First-principles data

1. transition state 2 of the aqueous H3O⁺ acid hydrolysis cleaving Si-O in Si(OH)F2-OSiH3, a cluster representing SiO2, no further explicit waters, etchant at 1 mol/L, associative path; at this point: Si-O breaks and H transfer: B3LYP-D4/C-PCM r(Si–O_leaving) 2.588 Å, imaginary frequency magnitude 125 cm-1
2. CHCHCHCHCHCCHCH(ads) → CHCHCHCHCCHCH(ads) + CH(ads) on η2-phase CuAl(001), Al/Cu-terminated, Miller indices referred to axes b < c < a: harmonic transition-state theory on RPBE//rev-vdW-DF2 base-10 logarithm of the forward reaction rate constant in s⁻¹ at 200 °C -5.0, base-10 logarithm of the forward reaction rate constant in s⁻¹ at 300 °C -1.9, base-10 logarithm of the forward reaction rate constant in s⁻¹ at 400 °C 0.3, log10 kb (s⁻¹ per site, unit coverages) at 300 °C 2.0
3. NH2/NH-terminated β-Si3N4(0001) (6.0 NH2 nm⁻², 6.0 NH nm⁻²), band of the antisymmetric Si-N stretch of NH bonded to two Si (one mode per cell) at the reacting site after the step Mo(CO)6 → Mo(CO)5* + CO, 1.5 nm² cell: rev-vdW-DF2 (remark: such values missed their lab check in r2SCAN+rVV10; the product may have lower forms; less sure, as it couples to atoms that were held) band position (harmonic approximation) 913 cm-1
4. Ni2 Si1 in Pnma, V_Ni–He complex, the lowest of the inequivalent Ni sites, He next to 5 Si and 8 Ni, including the vacancy's formation, He taken from He gas, removed Ni referred to the pure element: r²SCAN+rVV10 on rescaled r²SCAN geometries (remark: not checked against measurements) heat of solution without zero-point correction 3.07 eV, impurity solution energy after r2SCAN zero-point correction 3.18 eV
5. GaAlAs2 (P-4m2) with Be on 12.5% of the Al sites (1.4×10²¹ cm⁻³), ordered alloy, periodic array of neutral dopants, at the undoped r2SCAN lattice, no spin-orbit coupling: r²SCAN (remark: the same calculation in HSE06 missed its lab check) blue shift of the absorption edge 0.347 eV, optical effective mass of the valence-band holes 0.506 m₀, unscreened free-carrier plasma energy 1.93 eV
6. Mo3 Si1 in Pm-3n, cobalt replacing silicon (Co_Si), rich limits set by the pure elements or spontaneous vacancies, ignoring other compounds: r²SCAN (remark: not checked against measurements) Co impurity formation energy in the Mo-rich limit, referenced to bulk Co 0.36 eV, Co impurity formation energy in the Si-rich limit, referenced to bulk Co 1.68 eV
7. hydroxyl-covered wurtzite-type ZnO(0001) bearing 5.6 bridge-bonded OH groups per square nanometer, surface O atom (bonded to 2 Zn, and to Al of the adsorbate; 0.2 Å above the adsorbate-free surface's top heavy atom) beside the adsorbed product of the step O-H* + AlMe2(OiPr) → O-AlMe(OiPr)* + CH4, coverage 0.92 per nm²: HSE06 ΔSCF on r²SCAN+rVV10 geometries (remark: its lab check passed, but had no case like this; the slab has an unscreened polarization field; the slab's own field lowers the top's lines by roughly 0.2 eV against the substrate's; the product may have lower forms) BE(O 1s) relative to E_vac of the surface prior to adsorption (single-line experimental calibration) 532.26 eV, O 1s BE shift from the substrate signal -0.86 eV
8. clean Ir(111) surface, band of the antisymmetric Ti-N stretch of N bonded to two C, Ir and Ti (mixed with the skeletal bend at N bonded to two C, Ir and Ti; one mode per cell) at the reacting site after the step Ti(NMe2)4 → Ti(NMe2)3* + NMe2*, 1.0 nm² cell: rev-vdW-DF2 (remark: such values missed their lab check in r2SCAN+rVV10; the product may have lower forms) band position (harmonic approximation) 540 cm-1
9. C1 W1 in P-6m2, vacancy-mediated migration of bismuth, on W's site, paired with a vacancy of W: PBEsol on r²SCAN geometries (remark: not checked against measurements) impurity–vacancy binding energy (positive if attractive) 1.46 eV
10. monoclinic HfO2 in P2_1/c, calcium–titanium complex (Ca_Hf–Ti_Hf), charge -1, spin 1/2, about C1 symmetry, nucleus: Ti with 6 O at 1.84 to 2.16 Å, part of the defect, 2.78 Å from the atom with the most spin: PBEsol on HSE06 geometries (remark: this charge is never the stable one) site spin magnetisation (Voronoi-cell integration) -0.016 electrons
11. GeSe2 in the amorphous state, one Ne atom: transition-state theory on PBE0-D3(BJ) on r²SCAN+rVV10 geometries (remark: not checked against measurements; a learned potential made the glass; uncertain by an order of magnitude or more; a real film may be far more permeable; in some cells the top is approximate, as no saddle converged) lg P at 25 °C (permeability P in mol/(m·s·Pa), dilute permeant, median over 5 cells) -20.5, lg P at 200 °C (permeability P in mol/(m·s·Pa), dilute permeant, median over 5 cells) -18.0, lg P at 400 °C (permeability P in mol/(m·s·Pa), dilute permeant, median over 5 cells) -16.6
12. a free-standing (100) film of 6 cation layers cut from α-PbO2-type (Pbcn) TiO2, indexed on a 4.5 × 5.5 × 4.9 Å cell, with 3 H2O taken up on each face per 27 Å² cell: r²SCAN+rVV10 (remark: not checked against measurements) eff. coordination no., cation layer 1 from the surface, avg. of both faces 5.6, eff. coordination no., cation layer 2 from the surface, avg. of both faces 5.6, eff. coordination no., cation layer 3 from the surface, avg. of both faces 5.6